compound  symmetry  method  theoretical E_g [eV]  measured
zircon-type lutetium vanadate  I41/amd  GW (G0W0 from r2SCAN)  5.12  band gap = 3.8 eV (single crystal)
iron monoxide (FeO)  C2/c  hybrid DFT (HSE06)  2.00  -
InSr3P3  Pnma  DFT (r2SCAN)  1.13  -
KSbO2  C2/c  DFT (r2SCAN)  2.30  -
pyrite-type MgTe2  Pa-3  hybrid DFT (HSE06)  1.87  -
KAlO2  Fd-3m  GW (G0W0 from r2SCAN)  6.06  -
GeP2S6  R3  hybrid DFT (HSE06)  1.79  -
dilithium metasilicate (Li2SiO3)  Cmc21  hybrid DFT (HSE06)  7.16  -